DFT results

* gas-phase dissociation Y(iPr-fmd)2⁺ → Y(iPr-fmd)⁺ + iPr-fmd, iPr-fmd: N,N'-diisopropylformamidinato: ωB97M-V//ωB97X-D3(BJ) (remark: not checked against measurements) dissociation energy at 0 K 5.70 eV